Ga2Al2In3SbAs6 (Cm); DFT-LDA (remark: doubtful: it includes the strain energy of another functional's geometry); energy relative to the composition-weighted average of In3Ga4SbAs6 and In3Al4SbAs6 in their Cm forms -1.433 meV atom⁻¹